According to r2SCAN+rVV10, ScBN2 (P-6m2) (remark: doubtful: it includes the strain energy of another functional's geometry) has an enthalpy of formation of 0.21 eV atom⁻¹.
According to PBE, tetragonal WSe₃ (P4/nmm) (remark: doubtful) has a density of states within about 0.2 eV of the Fermi energy of 0.311 states/eV per atom.
At the r2SCAN level, W4PtSi7 (Amm2) (at 4 GPa) shows a density of states within about 0.4 eV of the Fermi energy of 0.400 states/eV per atom.
According to PBE+D3(BJ), rhombohedral AuCu₃O₂ (R3̄m) (at a pressure of 2.5 GPa) (remark: doubtful: it relaxed to a cell whose proportions differ from the given one's by over 8%) has a cell volume per atom of 13.6 Å3/atom.
At the PET-OMAD-S (machine-learned potential) level, monoclinic Zr₃CN₂ (C2/m) shows a Hill shear modulus of 143.6 GPa, an isotropic Young's modulus in the Voigt–Reuss–Hill (VRH) scheme of 357.0 GPa, a Poisson's ratio (Voigt–Reuss–Hill average) of 0.243, a polycrystalline longitudinal elastic wave velocity vl of 7.679 km/s, a transverse acoustic velocity vT in polycrystalline form of 4.473 km/s and a Debye temperature from elastic constants of 643.5 K.
At the PBEsol level, rhombohedral TiBiRu₂O₆ (R3) shows a cell volume per atom of 11.5 Å3/atom.
At the PBE level, monoclinic PtNiAl₂ (P2₁) (biaxially strained by -0.8% in the (010) plane) shows a cell volume per atom of 13.6 Å3/atom.
As measured, ZnCl2 (phase not stated) has a refractive index of 1.687 (at 589 nm). At the r2SCAN+D3(BJ)-ATM level, ZnCl2 (R-3m) shows a wavenumber of the lowest-lying optical phonon at the Brillouin zone centre (negative if imaginary) of 127.7 1/cm, a mean high-frequency relative permittivity of 3.345, a mean long-wavelength refractive index of 1.829 and a birefringence (ne − no) of -0.179.
According to PBE, MnPTe3 (R-3) has a calculated energy gap of 0.00 eV.
At the LDA level, MoSSe (P-3m1) (-4.5% biaxial strain in the (0001) plane) shows a cell volume per atom of 16.9 Å3/atom.
According to PBEsol, CdScGaC2 (P-4m2) (on the lattice of MgScGaC2) (remark: without LO-TO splitting) has a highest phonon wavenumber at q = 0 (without LO–TO splitting) of 518 1/cm.
At the rev-vdW-DF2 level, trigonal AgAuB₂C₂ (P3̄m1) shows a cell volume per atom of 11.1 Å3/atom.
According to PBE, orthorhombic BaSrTiPbO₆ (Pmm2) (biaxially strained by +2.4% in the (001) plane) (remark: doubtful) has a hole effective mass mh* harmonically averaged over directions of 1.330 m₀.
According to RPBE, FePt2Ni (P4/mmm) has a calculated energy gap of 0.00 eV.
At the LAK level, trigonal WVN₂ (P3m1) shows a density of states at the Fermi energy of 0.328 states/eV per atom.
According to PBEsol, TlSe-type TlInS₂ (shear strain of +1.5% between the [001] and [100] directions) has a strain energy Es of 0.186 meV per atom and a stress in shear of 0.162 GPa.
According to PBE+D3(BJ), trigonal Al₈Te₂Se₅S (P3m1) has a density of 3.643 g/cm³, a mean nearest-neighbor separation of 2.489 Å, a unit cell dimension a of 3.795 Å, a unit-cell edge length c of 32.83 Å and an average of the 4 shortest interatomic distances from the Al site of 2.512 Å.
At the PBEsol level, CdHgS2 (P3m1) shows a density of 6.216 g/cm³, a mean nearest-neighbor separation of 2.537 Å, a unit cell dimension a of 4.148 Å, a unit-cell edge length c of 13.52 Å and an average of the 4 shortest interatomic distances from the Hg site of 2.546 Å.
At the PBEsol level, EuGeN2 (P3m1) shows a unit cell dimension a of 3.473 Å, a unit-cell edge length c of 5.881 Å, a density of 6.828 g/cm³, a mean nearest-neighbor separation of 1.988 Å, a shortest Eu–X distance (X in the first shell) of 2.255 Å and a maximum first-shell bond length around europium of 2.489 Å.
According to PBE0, trigonal In₂AlSb₃ (P3m1) (ε_[112̄0] = -2%, uniaxial) (remark: doubtful: the step to a band edge, which was taken from another method's bands, may not hold here) has a calculated minimum direct band gap of 1.677 eV.
At the r2SCAN+D3(BJ)-ATM level, hexagonal La2O3 (P-3m1) (+2% uniaxial strain along [1-100]) (remark: doubtful) shows a hole effective mass mh* harmonically averaged over directions of 1.465 m₀.
At the PET-OMat-S (machine-learned potential) level, tetragonal Zn₄SnSiO₈ (I4̄) (biaxially strained by -1.5% in the (110) plane) shows a cell volume per atom of 12.7 Å3/atom.
When WO2 (MoO2 type, monoclinic, P21/c) is measured, the density is 10.82 g/cm³ (X-ray). According to PBEsol, rutile WO₂ has a density of 10.95 g/cm³, a mean nearest-neighbor separation of 1.962 Å, a unit cell dimension a of 4.951 Å, a unit-cell edge length c of 2.670 Å and an average of the 6 shortest interatomic distances from the W site of 2.012 Å.
At the WC level, tetragonal Ga₂InPAs₂ (I4̄m2) shows a calculated energy gap of 0.36 eV.
Experiment gives ZnTe (F-43m) a band gap of 2.2 eV (approximate). At the LDA level, hexagonal ZnTe (P6₃mc) shows a calculated energy gap of 1.35 eV.
According to PBE, Mg6ZnO7 (R-3m) (+2.4% biaxial strain in the (0001) plane, other dimensions held) has a hole effective mass mh* harmonically averaged over directions of 3.645 m₀, a strain energy Es of 12.43 meV per atom and a ⟨σ∥⟩ (tension positive) of 8.502 GPa.
At the HSE06@PBE level, orthorhombic AsCl₃ (P2₁2₁2₁) (ε_[001] = -2%, uniaxial) shows a calculated energy gap of 4.87 eV.
In the lab, unstrained TaC (Fm-3m) shows a Debye temperature of 489 K (calorimetric, computed per mole of metal atoms only, low-temperature specific heat). At the PBEsol level, hexagonal TaC (P6̄m2) (in the unit cell of MoC) shows a Debye temperature from elastic constants of 542.2 K.
At the PET-MAD-S 1.6 (machine-learned potential) level, tetragonal MgCu₂HfTe₄ (I4̄) shows a bulk modulus B0 of 49 GPa.
At the HSE06@PBE level, hexagonal SiSn (P6₃mc) shows a calculated minimum direct band gap of 0.682 eV.
According to r2SCAN+D3(BJ), NaBi2 (Fd-3m) (remark: doubtful) has a density of states within about 0.2 eV of the Fermi energy of 0.571 states/eV per atom.
At the PBEsol level, GeBiSbTe4 (P2) (remark: doubtful: it includes the strain energy of another functional's geometry) shows an enthalpy of formation of -0.03 eV atom⁻¹.